DFT results

## single gas-phase pair of neutral Ar and Zn atoms, lowest electronic state found, relative to the separate atoms
scalar-relativistic MP2 results
remark: not checked against measurements
pair potential V(r) at r = 0.2 Å: 10137.2 eV
pair potential V(r) at r = 0.25 Å: 6267.5 eV
pair potential V(r) at r = 0.3 Å: 4033.3 eV
pair potential V(r) at r = 0.35 Å: 2720.5 eV
pair potential V(r) at r = 0.4 Å: 1921.3 eV
pair potential V(r) at r = 0.45 Å: 1407.7 eV

## an isolated pair of neutral N and Kr atoms, lowest electronic state found, relative to the separate atoms
scalar-relativistic CCSD(T) results
remark: not checked against measurements
pair potential V(r) at r = 0.4 Å: 1028.3 eV
pair potential V(r) at r = 0.45 Å: 743.5 eV
pair potential V(r) at r = 0.6 Å: 324.9 eV
pair potential V(r) at r = 0.7 Å: 200.8 eV
pair potential V(r) at r = 0.8 Å: 123.5 eV
pair potential V(r) at r = 0.9 Å: 75.12 eV